Simulation summary

We ran PET-MAD-S 1.6 (machine-learned potential) on a neutral zinc vacancy (VZn) (site 3 of 4) in Mg₃RhZn₈ [Cm] (36-atom cell, from the pure elements) (remark: doubtful: a label or description may not fit the structure that was computed) and found that its formation energy is 0.48 eV.

We ran SG4 on a (001)-oriented Ca₂AgN surface [Cmcm] (7.3 Å film) (remark: doubtful: it includes the strain energy of another functional's geometry) and found that its surface energy is 0.68 J/m2.

We ran DFT-PBEsol on the (010) surface of Ba2HgO2Br2 [C2/m] (6.4 Å film) and found that its surface energy is 0.49 J/m2.

When La substituting for V in scheelite-type LuVO4 [I41/a] (25% La) is calculated with DFT-r2SCAN, the net spin moment of the cell is 2 μB and the largest spin moment on one atom is 0.680 μB.

When CaMg₂Cu₂ [I4/mmm] is calculated with PET-MAD-S 1.6 (machine-learned potential), the volume is 20.4 Å³/atom.

When substitutional gold on the silver site (AuAg) (14-fold site) in Ag₄Zn₃ [P6/mmm] (25% Au) is calculated with vdW-DF-C09 (remark: doubtful: the cells may differ in a second way, such as a distortion that only some of them made, so their differences needn't come from the stated change), the density of states within about 0.4 eV of the Fermi level is 0.301 states/eV per atom.

When neutral interstitial argon (Arᵢ) in BaCa₂LaCu [P4/mmm] (30-atom cell) is calculated with DFT-r2SCAN, the density of states within about 0.4 eV of the Fermi level is 1.070 states/eV per atom.

We ran HSEsol on Au₂InAl₃ [P4̄m2] and found that its density of states within about 0.4 eV of the Fermi level is 0.251 states/eV per atom.

When substitutional arsenic on the tellurium site (AsTe) (site 1 of 2) in Zn₈S₃Se₃Te₂ [P3m1] (1 in 6) is calculated with SevenNet-l3i5 (machine-learned potential), the substitution energy is 0.65 eV.

We ran DFT-HSE06 on a neutral Al-on-Ti antisite (site 2 of 3) in Ti5TaAl2C4 [P-3m1] (48-atom cell) and found that its density of states within about 0.4 eV of the Fermi level is 0.267 states/eV per atom.

When a (111)-oriented L12-ordered CoPt₃ surface (4.4 Å film) is calculated with DFT-HSE06, the density of states within about 0.2 eV of the Fermi level is 0.355 states/eV per atom, the spin polarisation near the Fermi level is -12.22 % and the largest spin moment on one atom is 2.583 μB.

We ran DFT-r2SCAN on Na2AuCoO4 [Amm2] (remark: not the ground state) and found that its volume is 13.9 Å³/atom.